Task: estimate the HSE06 result for the Fᵢ–Mg(Si) pair in 4H-carborundum (space group P6₃mc) (4H polytype, charge 0, spin 1/2, on the quasi-cubic site of Si, about Cs symmetry, nucleus: C with 4 Si at 1.86 to 1.89 Å, 2.92 Å from the atom with the most spin, mean of 2 alike).
Answer: ¹³C isotropic hyperfine parameter a_iso 5.62 MHz, ¹³C anisotropic hyperfine parameter b (A∥ = a + 2b) 2.46 MHz, ∫(ρ↑ − ρ↓) dV over the atom's Voronoi cell 0.018 electrons, l = 0 projected spin population in the atom's PAW sphere 0.001 electrons and PAW-sphere p spin population of the atom 0.011 electrons